Computed values

We ran PBE+D3(BJ) on PtSe₄Zr (P2/m) and found that its compression modulus is 41 GPa.